With r²SCAN, we obtain for Ca3ZnGa3Ge2 (space group P-62m) an occupation n_3d per Zn atom of 9.9, a mean energy of the filled zinc 3d states measured from the Fermi level of -7.75 eV, an occupation n_4s per Ga atom of 1.4, a mean energy of the filled gallium 4s states measured from the Fermi level of -6.28 eV, an occupation n_4p per Ga atom of 2.5 and a mean energy of the filled gallium 4p states measured from the Fermi level of -3.20 eV.